Calculated properties

| crystal | symmetry | theory | remark | energy of mixing from ZrN and ZrC in the P63/mmc structure [meV/atom] |
|---|---|---|---|---|
| Zr3CN2 | No. 182 | r²SCAN | doubtful: it includes the strain energy of another functional's geometry | -0.380 |